Simulation summary

According to DFT-PBEsol, Na2InAsI6 in R3 (remark: without LO-TO splitting) has a highest zone-center phonon frequency of 156 cm⁻¹.

At the hybrid DFT (HSE06) level, Cd3Cu in Pmm2 shows a bulk modulus of 67 GPa.

At the PBEsol+SOC level, Ti2Si in Immm (in the unit cell of Ti2Ga) shows a density of states within about 0.2 eV of the Fermi level of 0.805 states/eV per atom and a mean Fermi velocity of 3.093 10⁵ m/s.

According to hybrid DFT (HSE06), HfZrZn in P63/mmc (in the unit cell of HfZrAl) has a density of states within about 0.2 eV of the Fermi level of 1.064 states/eV per atom.

At the PBEsol+DMFT level, YMnPb in P63/mmc (in the unit cell of ScMnPb) shows a largest lasting moment of a d shell in the paramagnet of 3.410 μB and a largest instantaneous moment of a d shell of 3.571 μB.

According to hybrid DFT (HSE06), ZrV4Hf in F-43m has a computed band gap of 0.0 eV.

At the r2SCAN+D3(BJ) level, Cs2KNaOI2 in Immm (remark: doubtful: the cell and its end members may not have kept one structure) shows an energy of mixing from Cs2K2OI2 and Cs2Na2OI2 in the I4/mmm structure of -1.632 meV/atom.

According to DFT-PBEsol, Y2AsTe in R-3m has a density of states within about 0.2 eV of the Fermi level of 0.369 states/eV per atom, a mean Fermi velocity of 6.294 10⁵ m/s, a shear modulus (Hill average) of 45.34 GPa, a Young's modulus (Hill average) of 113.0 GPa, an elastic constant C11 of 132.8 GPa and an elastic constant C12 of 36.81 GPa.

According to PET-OMat-S (machine-learned potential), Mg4NiRh in Cmmm (under biaxial strain of -1% in the (010) plane) has an energy relative to the unstrained cell of 1.286 meV/atom and a mean in-plane stress, positive in tension of -1.262 GPa.

At the hybrid DFT (HSE06) level, AlZrZn2 in P4/mmm shows a formation energy of -0.2 eV per atom.

According to AM05, KRbNa2Cd2Te4 in C222 (remark: doubtful) has a mean electronic relative permittivity of 6.106 and a long-wavelength refractive index (mean over directions) of 2.471.

At the DFT (r2SCAN) level, Sc2CF2 in P-3m1 shows a formation energy of -2.7 eV per atom.

At the DFT-PBEsol level, SmIr2Si2 in I4/mmm shows a volume of 17 Å³ per atom.

According to PBEsol+DMFT, Ba2LaFeO6 in Fm-3m (remark: not the ground state) has a largest lasting moment of a d shell in the paramagnet of 2.937 μB and a largest instantaneous moment of a d shell of 3.193 μB.

According to r2SCAN+rVV10, NbNi2Zn3 in P4/mmm has a density of states within about 0.2 eV of the Fermi level of 0.476 states/eV per atom.

At the hybrid DFT (HSE06) level, SnGeSi4 in P3m1 (-1.6% strain applied along the [0001] axis) (remark: doubtful) shows a computed band gap of 0.3 eV.

According to DFT (r2SCAN), Rh3Ag2Sb in P-3m1 (+2.4% equibiaxial strain in (0001), other strain components zero) has a density of states within about 0.2 eV of the Fermi level of 0.891 states/eV per atom, an energy relative to the unstrained cell of 21.31 meV/atom and a mean in-plane stress, positive in tension of 8.363 GPa.

At the HSE12s level, Ir2CoNiGe8 in I4/mmm shows a computed band gap of 0.0 eV.

At the hybrid DFT (HSE06) level, Au2SnBi2 in P21/m shows a density of states within about 0.4 eV of the Fermi level of 0.355 states/eV per atom.

At the hybrid DFT (HSE06) level, ZrTi3S8 in R-3m (at 1.5 GPa) shows a computed band gap of 0.3 eV.

At the HSE06+D3(BJ) level, beta-AuSe ([001] axis strained by +1.5%, remaining dimensions unchanged) (remark: without LO-TO splitting) shows a highest zone-center phonon frequency of 237 cm⁻¹.

At the r2SCAN+SOC level, Y3Si2 in P4/mbm (in the unit cell of Sc3Si2) shows a computed band gap of 0.0 eV.

According to hybrid DFT (HSE06), B4 MgSe (under biaxial strain of -0.75% in the (11-20) plane) has a computed smallest direct gap of 3.649 eV. In experiments on unstrained MgSe (zinc blende, F-43m), the band gap is 4.05 eV (300 K).

At the r2SCAN+SOC level, Ti3Ru2Au in P4/mmm shows a density of states within about 0.2 eV of the Fermi level of 0.712 states/eV per atom.